1. Bi2YLa in R-3m, #166, -0.5% biaxial strain parallel to (10-10): r2SCAN+SOC near-Fermi-level density of states (DOS, window half-width ≈ 0.2 eV) 0.152 states/eV per atom, Fermi velocity averaged over the Fermi surface 6.139 10⁵ m/s, energy relative to the unstrained structure 0.500 meV atom⁻¹, direction-averaged in-plane stress σ_ip (positive for tension) -0.473 GPa
2. GePb5C2 in R3m: r2SCAN+SOC near-Fermi-level density of states (DOS, window half-width ≈ 0.2 eV) 0.301 states/eV per atom
3. rock-salt InN in Fm-3m, +0.5% uniaxial strain along [111]: TM near-Fermi-level density of states (DOS, window half-width ≈ 0.2 eV) 0.019 states/eV per atom, energy relative to the unstrained structure 0.226 meV atom⁻¹, stress along the uniaxial loading direction (positive for tension) 1.399 GPa
4. WTaGeSi3 in P4mm, #99, -0.8% biaxial strain parallel to (100): r2SCAN-L near-Fermi-level density of states (DOS, window half-width ≈ 0.2 eV) 0.223 states/eV per atom
5. Mo7Ti in P4/mmm, #123, -1% biaxial strain parallel to (001): r2SCAN+rVV10 near-Fermi-level density of states (DOS, window half-width ≈ 0.2 eV) 0.476 states/eV per atom, energy relative to the unstrained structure 4.970 meV atom⁻¹, direction-averaged in-plane stress σ_ip (positive for tension) -5.258 GPa
6. Mn2PtB2 in Cmmm: PBEsol (remark: doubtful: it relaxed to a cell whose proportions differ from the given one's by over 8%) near-Fermi-level density of states (DOS, window half-width ≈ 0.2 eV) 0.790 states/eV per atom, spin polarisation in the vicinity of the Fermi level 0.67 %, G_VRH 99.46 GPa, isotropic Young's modulus in the Voigt–Reuss–Hill (VRH) scheme 264.1 GPa, largest single-site spin moment (m_max) 1.839 Bohr magnetons, ν_VRH 0.328
7. WLuSr2O6 in C2/m, #12: r2SCAN+D3(BJ) near-Fermi-level density of states (DOS, window half-width ≈ 0.2 eV) 0.350 states/eV per atom
8. NiRhIrZr in Pmmm, #47: PBEsol+SOC near-Fermi-level density of states (DOS, window half-width ≈ 0.2 eV) 0.951 states/eV per atom